Calculated properties

- Er2RuIr (Fm-3m, #225), partner: Cu(001), face: (1 0 0): r²SCAN+rVV10 work of adhesion to Cu(001) (r2SCAN+rVV10) 3.59 J/m², r2SCAN+rVV10 wetting ratio with Cu(001) 0.88